DFT results

compound  space group  functional  calculated direct gap Eg,dir [eV]
Cs2NaLi2Br5  P1  HSE12  5.790